Calculations on the band of the rock of CH3 bonded to Si (mixed with the antisymmetric Si-C stretch of CH3 bonded to Si; bend of SH bonded to Ge; the 2nd highest in wavenumber of 3 such; 2 modes per cell) at the reacting site after the step S-H* + SiMe3(NMe2) → S-SiMe3* + HNMe2 on (2×1)-reconstructed Ge(100) surface with each dimer capped by one SH and one H and all SH on the same side of the row (1.3 nm² surface cell) with r2SCAN+rVV10 (remark: the product may have lower forms) yield a harmonic wavenumber of the lowest mode in the band of 754 1/cm and a position of the band's highest-lying mode in the harmonic approximation of 759 1/cm.

With HSE06 at r2SCAN's lattice, we obtain for a pair made of a Zr-for-Al substitution and a H interstitial defect in wurtzite aluminum nitride [P6₃mc] (charge -1, Cs symmetry, local vibrational mode: the highest of 3, mainly a stretch of Zr-H) a harmonic wavenumber ν̃ of 1877 1/cm.

With PBEsol on r2SCAN geometries, we obtain for amorphous Ru₇₀Ta₃₀ with one added K atom (atom relaxed after insertion at the largest voids, unweighted mean over sites) (remark: not checked against measurements; a learned potential made the glass; other atoms move most in some hops) a saddle-point energy of the lowest-barrier hop relative to bulk K of 7.03 eV.

With GGA-PBEsol, we obtain for randomly distributed substitutional Ta on Ti sites in TiSi₂ (titanium disilicide) [Fddd] (defect-to-lattice-site ratio 11.9:100, corresponding to 36% of the titanium positions) a density of states at the Fermi level of 0.19 states/(eV atom).

Calculations on the band of the Si-O stretch of O bonded to La and Si (the higher in wavenumber of 2 such; one mode per cell) at the reacting site before the step La-O-H* + HfCl4 → La-O-HfCl3* + HCl (earlier: LaCp3 binds at O-H and loses Cp as CpH, then H2O replaces the grafted group's Cp with OH, releasing CpH (twice)) on hydroxylated α-cristobalite SiO₂(101) (single silanols, 4.9 OH/nm²) (1.6 nm² surface cell) with rev-vdW-DF2 (remark: other bonds also changed, which the equation doesn't show) yield an average length of the stretching bonds of 1.590 Å.

With binary-encounter-Bethe (BEB) theory on G0W0 levels//ωB97X-D3(BJ), we obtain for gaseous TiCl2Br (name: bromodichlorotitanium) (remark: not checked against measurements) an electron-impact ionisation rate coefficient for Maxwellian electrons at kT = 2 eV of 3.1e-16 m³/s, an electron-impact ionisation rate coefficient for Maxwellian electrons at kT = 3 eV of 2.9e-15 m³/s, an electron-impact ionisation rate coefficient for Maxwellian electrons at kT = 5 eV of 2e-14 m³/s and an electron-impact ionisation rate coefficient for Maxwellian electrons at kT = 10 eV of 1.1e-13 m³/s.

Calculations on Ce-doped monoclinic HfO₂ (P21/c) with 12.5% of cation sites substituted (in-plane cell vectors of the polar phase's (111) plane scaled by +2% biaxial strain, own orientation of lowest energy, one special quasi-random Hf₂₈Ce₄O₆₄ cell) with HSE06 on r2SCAN+rVV10 geometries (remark: not checked against measurements) yield an energy above the polar Pca2_1 film of 12.5 meV per formula unit.

With DD-r2SCAN, we obtain for a pair made of an Au substitutional and a Sn substitutional in diamond cubic silicon [Fd-3m] (μ_tot(q = 0) = 1 μB, μ_tot(q = -1) = 0 μB) a (0/−1) charge transition level above the VBM of 0.77 eV and a (0/−1) charge transition level below the CBM of 0.38 eV.

Calculations on a Ga atom (with a share of the trapped electrons; neighbours O at 1.92, 2.01 and 2.02 Å; nearest metal Zn at 2.70 Å; 1.53 Å from the defect) at an O vacancy holding one H (charge -1; as H on metal; the missing O was bonded to 1 Ga and 2 Zn; nearest metals Ga at 1.5 Å, Zn at 1.5 Å, Zn at 1.9 Å, Zn at 3.1 Å and Zn at 3.2 Å) in amorphous Ga-Zn mixed oxide with a molar Ga-to-Zn ratio of 1:5 with HSE06 ΔSCF on r2SCAN geometries (remark: not checked against measurements; a learned potential made the glass; it may ionize in a larger cell; metals trap two of the electrons, and in HSE06 such forms are almost never as stable as charge +1; without the cell's charged background, about 0.2 eV higher per unit of positive charge) yield a Ga 2p BE shift vs. mean Ga BE of the defect-free film of -0.81 eV.

With DD-RSH-CAM, we obtain for Cd on Si's site in Si2CN4 [Aea2] (remark: the carriers may be the host's own; a charge may not be stable) a (−2/−4) charge transition level above the VBM of 6.12 eV and a (−2/−4) charge transition level below the CBM of 1.33 eV.

With r2SCAN on r2SCAN+rVV10 geometries, we obtain for a freestanding rutile-type GeO₂ (P42/mnm) nanosheet with (101) faces and a thickness of 6 cation layers (in-plane lattice constants optimized, areas taken before relaxation, unpassivated) (remark: not checked against measurements) a surface energy γ (mean of both faces) of 1.8 J/m^2, an energy with the rutile-structured bulk (P42/mnm) taken as zero of 431.1 meV per cation and an abs. face-to-face vacuum-level offset of 0.00 eV.

Calculations on interstitial B at the coincidence interface of C54 TiSi2(001) with N-terminated wurtzite AlN(000-1) (one solute atom in 0.79 nm², cells matched 4:9 at the surfaces, in-plane twist 0.1°, AlN strains 2.5% and 1.9%, abc setting ordered shortest to longest) with RPBE (remark: not checked against measurements; an idealized interface, with no sites tried inside the AlN) yield a segregation energy of the most favorable segregation site, with respect to an interstitial site in bulk TiSi₂ (negative for binding) of -1.81 eV.